When an O atom (neighbours Ga at 1.81 Å (which has 4 O), In at 2.06 Å (6 O), In at 2.10 Å (5 O)) in amorphous InGaZnO4 (defect-free, quenched sample 8) is calculated with r²SCAN (remark: not checked against measurements; a learned potential made the glass), the initial-state O 1s core-level shift (CLS) from the mean O binding energy in the defect-free film is -0.35 eV.